PBEsol run on SrSn3O4 (strontium tin oxide), 2D sheet (remark: doubtful) finished: mean distance from the Sr site to its 4 nearest neighbours = 2.352 Å